Calculated properties

BaAs2O6 (space group C2/c), P substituting for As (6-fold site), 1 in 8 by HSE06 (remark: doubtful: it includes the strain energy of another functional's geometry) → ΔE<sub>sub</sub> -2.43 eV
TiZr<sub>5</sub>N<sub>6</sub> (space group #164), hafnium on the titanium site, 1/4 substitution by r²SCAN (remark: doubtful) → ΔE<sub>sub</sub> -0.20 eV